* amorphous InGaZnO4 of low density (5.53 g/cm³), Ga atom (bonded to 4 O; 2.84 Å from the defect) at an O vacancy (charge 0; the missing O was bonded to 1 In, 1 Ga and 1 Zn; nearest metals Ga at 1.5 Å, Zn at 1.7 Å, In at 2.1 Å, Ga at 2.8 Å and Ga at 3.3 Å): DFT-r2SCAN (remark: such values missed their lab check; a learned potential made the glass) C_Q (e²qQ/h) of ⁷¹Ga 15.2 MHz, η (EFG) 0.61